Calculated properties

r2SCAN+U+rVV10 run on rubidium sodium manganese fluoride (Rb2NaMnF6) (space group I4/mmm, no. 139) (remark: the magnetic order is undecided) finished: net magnetic moment μ = 0.40 μ_B/atom
r2SCAN+rVV10 run on sodium mercury tantalum bromide (NaHg2TaBr6) (space group Fm-3m, no. 225) finished: E_f = -0.88 eV/atom
r2SCAN meta-GGA run on strontium cobalt nitride (SrCoN) (space group Pbcm, no. 57) finished: mean atomic volume = 17.9 Å³ per atom
r2SCAN meta-GGA run on manganese oxide (MnO2) (space group Pbcn, no. 60) finished: O p character of the valence band edge = 72 %
r2SCAN meta-GGA run on niobium osmium boride (Nb2OsB2) (space group P4/mnc, no. 128) finished: mean atomic volume = 11.9 Å³ per atom
r2SCANh run on MgTiO2 (space group R3m) finished: E_f = -2.80 eV/atom
r2SCAN+U run on cesium nickel fluoride (CsNi2F6) (space group Imma, no. 74) finished: mass per unit volume = 4.51 g/cc
HSE06 hybrid DFT run on Li2V3O7 (space group P1) finished: site magnetic moment (max.) = 0.75 Bohr magnetons, net magnetization = 0.00 T, energy of the lowest non-ferromagnetic order relative to the ferromagnetic state = -3 meV per magnetic atom
HSE06 hybrid DFT run on nickel cobalt iron oxide (NiCoFeO4) (space group Imma, no. 74) finished: theoretical band gap = 1.47 eV
r2SCAN meta-GGA run on Ba2FeSbO6 (space group Fm-3m, no. 225) finished: site magnetic moment (max.) = 3.91 Bohr magnetons, net magnetization = 0.00 T, energy of the lowest non-ferromagnetic order relative to the ferromagnetic state = -65 meV per magnetic atom
DFT (PBE) run on delafossite PdRhO2 finished: mean atomic volume = 12.3 Å³ per atom
BEEF-vdW run on ytterbium zirconium sulfide (Yb2ZrS4) (space group I4/mmm, no. 139) finished: mean atomic volume = 23.2 Å³ per atom